Calculated properties

Calculations on a Ga atom (bonded to 4 O; 2.92 Å from the defect) at interstitial H (charge +1; as a hydroxyl; nearest metals In at 2.8 Å, In at 2.8 Å, Ga at 2.8 Å, In at 2.9 Å and Ga at 2.9 Å) in low-density amorphous InGaZnO4 (4.75 g/cm³) with HSE06 on r2SCAN geometries (remark: such values missed their lab check; a learned potential made the glass) yield a ⁷¹Ga quadrupole coupling C_Q (eQV_zz/h) of 14.9 MHz.
With B2GP-PLYP-D3(BJ)//ωB97X-D3(BJ), we obtain for the gas-phase dissociation ScCp3 → ScCp2 + Cp (remark: not checked against measurements) a bond dissociation energy (BDE) at 0 K of 3.29 eV.
Calculations on CH3C(CH2)NH2(ads) on β-Mo2N(001) (Mo/N-term.) with rev-vdW-DF2 yield a closest C(ads)–Mo(surf) contact of 2.31 Å, a closest H(ads)–Mo(surf) contact of 2.13 Å, a closest N(ads)–Mo(surf) contact of 2.21 Å, a maximum C–C bond distance in the adsorbate of 1.53 Å and an intramolecular C–N bond length of the adsorbed species of 1.49 Å.
With r2SCAN-D4/SMD//B3LYP-D4, we obtain for the aqueous cleavage of the Si-P bond of SiH2(OH)-PH2 (a cluster model of phosphorus-doped silicon) by F⁻ (microsolvated by 3 extra waters, 1 mol/L etchant, associative route) (remark: this method missed its lab check) a G(product complex) − G(separated reactants) at 25 °C of -42.1 kJ mol⁻¹.
Calculations on chlorine transfer from adsorbed SiCl3N(C(CH3)(NCH3))(CH3) to the Ni/Si-terminated NiSi(111) surface leaving adsorbed SiCl2N(C(CH3)(NCH3))(CH3) with harmonic transition-state theory on RPBE//rev-vdW-DF2 (remark: a lower, chelated state may have been missed; the reactant is unbound in this method, so this means little) yield a log₁₀ of the forward rate constant kf (s⁻¹) at 200 °C of 6.0, a log₁₀ of the forward rate constant kf (s⁻¹) at 300 °C of 7.3 and a log₁₀ of the forward rate constant kf (s⁻¹) at 400 °C of 8.2.
With r2SCAN-D4/SMD//B3LYP-D4 with no outer waters, we obtain for C5H8NO2⁻ binding to [Fe(H2O)6]³⁺ in water (giving [Fe(C5H9NO2)(OH)(H2O)4]²⁺ + H2O) (ligand, in any protonation state: L-prolinate) (remark: the same calculation in ωB97M-V/SMD missed its lab check; the method's mean absolute error on like measurements is 8.8 log units) a log10 of the complex formation constant at 25 °C of 28.5.
Calculations on V_O near the a-La2O3/a-SiO2 interface (3.1 Å into the amorphous La2O3 from interface 1, total charge +1, reaction: H in the O vacancy → the vacancy + H on a nearby anion) with HISS + transition-state theory with a kT/h prefactor (remark: one path at one site in one model; a lower spin state wasn't relaxed; not checked against measurements) yield a log₁₀ of the forward reaction rate (s⁻¹) including zero-point energy at 125 °C of -24.4 and a log₁₀ of the forward reaction rate (s⁻¹) including zero-point energy at 400 °C of -8.9.
With PBEsol (partly with r2SCAN force constants) + T-matrix and Boltzmann transport, we obtain for Te_{Sb} in AlSb [F-43m] (defect charge +1, carrier-phonon scattering not included) (remark: the same calculation in r2SCAN missed its lab check on dopants that give free carriers; the defect's scattering is probably a little low) a κL at 300 K with 1 × 10¹⁷ defects/cm³ of 40.8 W m-1 K-1, a lattice thermal conductivity at 300 K for a defect concentration of 1 × 10¹⁸ cm⁻³ of 40.7 W m-1 K-1, a lattice thermal conductivity κl (300 K, 1e19 defects/cm³) of 40.4 W m-1 K-1, a lattice thermal conductivity (LTC) with 1 × 10^20 defects/cm^3 at T = 300 K of 37.6 W m-1 K-1 and a lattice thermal conductivity (LTC) with 1 × 10^21 defects/cm^3 at T = 300 K of 26.1 W m-1 K-1.
Calculations on a Zn atom (bonded to 4 O; 3.44 Å from the defect) at an O vacancy (charge 0; the missing O was bonded to 2 In and 1 Zn; nearest metals In at 1.7 Å, Zn at 1.7 Å, In at 1.8 Å, Zn at 3.4 Å and Zn at 3.5 Å) in amorphous In-Zn oxide (In:Zn = 1:1) with DFT (r2SCAN) (remark: such values missed their lab check; a learned potential made the glass) yield a QCC C_Q for Zn-67 of 20.7 MHz and an electric-field-gradient (EFG) asymmetry η of 0.89.
Calculations on the gas-phase reaction BH2Br → BH2 + Br with rev-vdW-DF2//PBE0-D3(BJ) (remark: not checked against measurements) yield a molar enthalpy of reaction at 298 K of 443.6 kJ mol⁻¹.
With transition-state theory on r2SCAN+rVV10 (no better than guessing on published processes), we obtain for the initial uptake of RuO4 after the inhibitor 1,2,4-triazole (100 Pa; a layer with a one-molecule gap in each cell wherever it stays) on bare Cu(111) versus methylated amorphous SiO2 (SiOCH model) with 2.8 Si-CH3 per nm² and 1.4 OH per nm² (precursor pressure at the surface 10 Pa) (remark: this method missed its lab check on sticking probabilities; first steps on ideal surfaces, not a film's selectivity; one patch of a glass that a learned potential made; the slab may have a lower form; this approach missed its lab check on selectivity; uptake on Cu(111) may be too high; uptake on SiOCH may be too low) a decadic logarithm of the uptake rate ratio r(Cu(111))/r(SiOCH) at 150 °C of 13.2, a decadic logarithm of the uptake rate ratio r(Cu(111))/r(SiOCH) at 250 °C of 11.5 and a decadic logarithm of the uptake rate ratio r(Cu(111))/r(SiOCH) at 350 °C of 10.2.
Calculations on an O atom (bonded to 3 In and 1 Zn; 3.39 Å from the defect) at an O vacancy holding one H (charge -1; as H on metal; the missing O was bonded to 3 In and 1 Zn; nearest metals In at 1.7 Å, In at 2.1 Å, In at 2.5 Å, In at 2.7 Å and Zn at 3.7 Å) in In-Ga-Zn oxide (amorphous, 3:1:2 metal atomic ratio) with DFT (r2SCAN) (remark: such values missed their lab check; a learned potential made the glass; it may ionize in a larger cell; metals trap two of the electrons, and in HSE06 such forms are almost never as stable as charge +1) yield a C_Q(¹⁷O) of 2.68 MHz and an electric-field-gradient (EFG) asymmetry η of 0.63.
With r2SCAN+rVV10, we obtain for the reaction B-N + NH3 → B-NH2 + H-N of one molecule with one B-N bond in amorphous SiBCN containing 8 atomic percent hydrogen (modeled as Si28B24N54C8H10) (single representative site, bond length 1.58 Å, nearest neighbors 3 N for the attacked B and 3 B and 1 Si for the leaving N, whose other bonds lie at 103°, 106° and 136° to the breaking bond) (remark: this method missed its lab check on reaction energies; the glass is a bond-switching model; other bonds change too; this glass's gap and easiest reactions may be those of defects) a reaction energy ΔE referenced to the isolated molecule and the bare glass, negative if favorable of 0.44 eV.
With DFT (r2SCAN), we obtain for a Ga atom (bonded to 5 O; 2.57 Å from the defect) at interstitial H (charge +1; as a hydroxyl; nearest metals Zn at 2.4 Å, Ga at 2.6 Å, Ga at 2.6 Å, Zn at 2.8 Å and Zn at 2.8 Å) in amorphous Ga-Zn oxide (Ga:Zn = 5:1) (remark: not checked against measurements; a learned potential made the glass; without the cell's charged background, about 0.2 eV higher per unit of positive charge; with the core hole its sign may differ) a Ga 1s binding energy shift in the initial-state approximation, relative to the Ga mean in the pristine film of 0.08 eV and a Ga 1s BE shift (initial state only, same atom, defective minus pristine) of 0.32 eV.
With r2SCAN with HSE06 band edges, we obtain for Cu_{Zr} in baddeleyite (ZrO2) (growth conditions chosen to minimise the dopant's formation energy, chemical potentials of -0.47 eV (Cu) and -9.04 eV (Zr) referenced to the elements) (remark: not checked against measurements) a formation energy at the VBM for charge state -3 of 10.41 eV and a formation energy ΔEf with the Fermi level at the center of the bandgap of 1.23 eV.
With transition-state theory on rev-vdW-DF2//r2SCAN+rVV10, we obtain for the reaction Hf(NMe2)4 → Hf(NMe2)3* + NMe2* (Hf(NMe2)4 = tetrakis(dimethylamido)hafnium) at a full inhibitor layer of (dimethylamino)trimethylsilane (bound by SiMe3(NMe2) → SiC5H14N* + ½ H2; 2.0 per nm²) on clean W(110) (lateral cell area 1.48 nm², under 10 Pa of gas) (remark: not checked against measurements; an unconfirmed saddle; other bonds change too; the inhibitors move aside, over an unknown barrier; the product can fall back, so it assumes a further step that takes 1 s; with estimated vibrations) a log10(r_net / s⁻¹) per site at 150 °C, competing reactions neglected of -32.0, a log10(r_net / s⁻¹) per site at 250 °C, competing reactions neglected of -29.7 and a log10(r_net / s⁻¹) per site at 350 °C, competing reactions neglected of -28.0.